| compound | space group | theory | result |
|---|---|---|---|
| Gd6OsO12 | R-3 | r2SCAN shifted to the HSE06 gap | real part of the refractive index at 589 nm with the electric field perpendicular to c 2.27; c-axis refractive index at 589 nm 2.21 |
| Sr6As2PCl3 | C2/m | r2SCAN+rVV10 shifted to the HSE06 gap | n(589 nm, E ⊥ ab) 2.55; refractive index along the b axis at 589 nm 2.76; refractive index along the a axis at 589 nm 2.76 |
| FrCuCoS2 | I-4m2 | r2SCAN shifted to the HSE06 gap | real part of the refractive index at 589 nm with the electric field perpendicular to c 2.80; c-axis refractive index at 589 nm 2.26 |
| Rb2TlAsF6 | R3 | r2SCAN shifted to the HSE06 gap | real part of the refractive index at 589 nm with the electric field perpendicular to c 1.66; c-axis refractive index at 589 nm 1.63 |
| Na4LiBiO5 | C2/m | r2SCAN shifted to the HSE06 gap | index of refraction for 589 nm light polarized perpendicular to the bc-plane 1.90; refractive index along the b axis at 589 nm 1.93; c-axis refractive index at 589 nm 1.99 |
| Rb2Li2P2S6 | C2/m | r2SCAN+rVV10 shifted to the HSE06 gap | refractive index at 36° from [001] at a wavelength of 589 nm 2.01; index of refraction at 46° to the a-axis for a wavelength of 589 nm 2.06; refractive index along the b axis at 589 nm 2.13 |
| CaMg2SnCl8 | P2/m | r2SCAN+rVV10 shifted to the HSE06 gap | refractive index at 40° from [001] at a wavelength of 589 nm 1.90; index of refraction at 39° to the a-axis for a wavelength of 589 nm 1.91; refractive index along the b axis at 589 nm 1.92 |
| C4H32N2O20P4Zn | P-1 | r2SCAN+rVV10 shifted to the HSE06 gap | index of refraction at 34° to the a-axis for a wavelength of 589 nm 1.54; refractive index at 29° from [001] at a wavelength of 589 nm 1.54; refractive index at 589 nm for light polarized at 13° to b 1.58 |
| Sr2Bi3V3O14 | P-1 | r2SCAN shifted to the HSE06 gap | index of refraction at 35° to the a-axis for a wavelength of 589 nm 2.16; refractive index at 26° from [001] at a wavelength of 589 nm 2.16; index of refraction at 55° to the a-axis for a wavelength of 589 nm 2.20 |
| MgMnSiO5 | P-1 | r2SCAN+U shifted to the HSE06 gap | refractive index at 589 nm for light polarized at 28° to b 2.09; index of refraction at 11° to the a-axis for a wavelength of 589 nm 2.14; refractive index at 11° from [001] at a wavelength of 589 nm 2.26 |
| KTlCuBr4 | P21/m | r2SCAN+rVV10 shifted to the HSE06 gap | refractive index at 8° from [001] at a wavelength of 589 nm 2.03; refractive index nearly perpendicular to (100) at a wavelength of 589 nm 2.30; refractive index at 589 nm for light polarized at 4° to b 4.87 |
| Na3CrN3 | Cmc21 | r2SCAN shifted to the HSE06 gap | refractive index along the a axis at 589 nm 2.72; refractive index along the b axis at 589 nm 2.87; c-axis refractive index at 589 nm 3.53 |
| SrGaAsO | P63mc | r2SCAN shifted to the HSE06 gap | real part of the refractive index at 589 nm with the electric field perpendicular to c 3.30; c-axis refractive index at 589 nm 2.35 |
| Ag5Fe2F12 | C2/m | r2SCAN+U shifted to the HSE06 gap | refractive index along the b axis at 589 nm 0.79; 589 nm index of refraction with vibration direction nearly normal to (001) 1.99; index of refraction at 3° to the a-axis for a wavelength of 589 nm 2.62 |
| Mg2CdSnCl8 | P2/m | r2SCAN+rVV10 shifted to the HSE06 gap | index of refraction at 42° to the a-axis for a wavelength of 589 nm 1.94; refractive index at 42° from [001] at a wavelength of 589 nm 1.96; refractive index along the b axis at 589 nm 1.97 |
| KCu7CdO2(SeO3)2Cl9 | C2/m | r2SCAN shifted to the HSE06 gap | refractive index along the b axis at 589 nm 2.01; index of refraction at 8° to the a-axis for a wavelength of 589 nm 2.01; 589 nm index of refraction with vibration direction nearly normal to (001) 2.05 |